DFT results

r²SCAN run on La3Ga2 (I4/mmm) (remark: without LO-TO splitting) finished: highest zone-center phonon = 126 cm⁻¹
BEEF-vdW run on RuO4 (C2/c) finished: lowest optical phonon at the zone centre (negative if imaginary) = 35.83 cm⁻¹
DD-RSH-CAM run on ZrO2 (P42/nmc), at a pressure of 10 GPa finished: computed band gap = 6.67 eV; vs experiment: ZrO2 (tetragonal, P42/nmc) at ambient pressure: band gap = 5.8 eV
GGA-PBEsol run on BaAgSn3 (I4mm) finished: volume = 28.0 Å³ per atom